First-principles data

* Y3ScO6 in R-3: HSE06 with spin-orbit coupling where it matters, over all directions CBM effective mass 0.54 m₀
* RbYZnS3 in Cmcm, No. 63: r²SCAN+rVV10, without spin-orbit coupling, over all directions CBM effective mass 0.69 m₀
* Cd2ZnS3 in Cmc21: r²SCAN+rVV10, without spin-orbit coupling, over all directions CBM effective mass 0.18 m₀
* ordered Ba0.2Sr0.8O in C2/m, No. 12: HSE06 with spin-orbit coupling where it matters, over all directions CBM effective mass 0.53 m₀
* Ga4SiS4 in Pa-3, No. 205: r²SCAN, without spin-orbit coupling, over all directions CBM effective mass 0.85 m₀
* 3C-SiC: r²SCAN, without spin-orbit coupling, over all directions CBM effective mass 0.30 m₀; vs observed: electron mass = 0.31 m_e (zincblende)
* PbZn15Ge16O48 in R3: r²SCAN, without spin-orbit coupling, over all directions CBM effective mass 0.36 m₀
* K3CuS2 in R-3c, No. 167: r2SCAN CBM effective mass 0.47 m₀
* spinel ZnGa2O4 in Fd-3m, No. 227: r²SCAN, without spin-orbit coupling, over all directions CBM effective mass 0.27 m₀
* ZrVO4 in P2/c: r²SCAN+rVV10 CBM effective mass 2.92 m₀
* Cu2InBS4 in I-4, No. 82: r²SCAN, without spin-orbit coupling, over all directions CBM effective mass 0.25 m₀
* Cd2ZnSe3 in Cc, No. 9: r²SCAN+rVV10, without spin-orbit coupling, over all directions CBM effective mass 0.11 m₀
* Zn35MnO36 in P3m1, No. 156: r²SCAN, without spin-orbit coupling, over all directions CBM effective mass 0.20 m₀
* Y6TeO12 in R-3: HSE06 with spin-orbit coupling where it matters, over all directions CBM effective mass 0.85 m₀
* Zn2Ga2O5 in R3m, No. 160: HSE06 with spin-orbit coupling where it matters, over all directions CBM effective mass 0.26 m₀
* orthorhombic BaGeO3: r²SCAN, without spin-orbit coupling, over all directions CBM effective mass 0.44 m₀
* Mg2Ge3O8 in C2/m, No. 12: r²SCAN, without spin-orbit coupling, over all directions CBM effective mass 0.35 m₀
* Na2ZnPtO4 in P2/m, No. 10: r2SCAN CBM effective mass 0.86 m₀
* HgTl2O in R3m: r²SCAN, over all directions CBM effective mass 0.18 m₀
* PbZrO4 in I41/a, No. 88: HSE06 with spin-orbit coupling where it matters, over all directions CBM effective mass 0.45 m₀
* Ca2Ga2O5 in Ima2, No. 46: r²SCAN+rVV10 CBM effective mass 0.34 m₀
* La3NdGa4O12 in Pm, No. 6: HSE06 with spin-orbit coupling where it matters, over all directions (remark: without spin-orbit coupling) CBM effective mass 0.47 m₀
* Sr2Bi2S5 in P-3m1, No. 164, carriers: electrons: HSE06 with spin-orbit coupling where it matters CBM effective mass 0.61 m₀
* 2H-CuAlO2 in P63/mmc, No. 194: r²SCAN, without spin-orbit coupling, over all directions CBM effective mass 0.75 m₀